First-principles data

Crystal	Case	Functional	Remark	Result
zincblende Ge0.5Si0.5	La atom occupying a Si lattice site	r2SCAN with HSE06 band edges	not converged with the cell's size; less sure for a partly filled d or f shell; a charge may not be stable; this method missed its lab check	transition level above valence band (+1/0) 0.47 eV; transition level below conduction band (+1/0) 0.63 eV; transition level above valence band (0/-1) 0.59 eV; transition level below conduction band (0/-1) 0.50 eV
Zn and Zr co-doped wurtzite GaN (12.5% and 12.5% of cation sites, respectively)	σ = 0, single SQS configuration, Ga36Zn6Zr6N48	r2SCAN+rVV10	this method missed its lab check	optical permittivity perpendicular to c 5.93; optical permittivity along c 6.16
a Si vacancy near the interface of Si3N4 on Si(001)	3.8 Å into the Si from interface 2, at a site bonded to 4 Si	HISS	one site in one model; one charge is only metastable; a nearby site is lower; a lower state of another sort isn't counted; includes a wider rearrangement of the stack; not converged with the cell's size; the same calculation in HSE06 missed its lab check	transition level above valence band of Si (+2/+1) -0.27 eV
a-InZnO (In:Zn = 1:2)	Zn atom (bonded to 4 O; to 5 O without the defect; 2.10 Å from the defect) at an O vacancy (charge 0; the missing O was bonded to 2 In and 2 Zn; nearest metals In at 2.0 Å, Zn at 2.0 Å, Zn at 2.1 Å, In at 2.4 Å and Zn at 3.4 Å)	r²SCAN	such values missed their lab check; a learned potential made the glass; it may ionize in a larger cell	quadrupole coupling C_Q of ⁶⁷Zn 28.7 MHz; field-gradient asymmetry η 0.27